| crystal | symmetry | method | D(E) averaged from about 0.2 eV below to about 0.2 eV above E_F [states/eV per atom] |
|---|---|---|---|
| intermetallic V4Al3 | I4/mmm | hybrid DFT (HSE06) | 0.327 |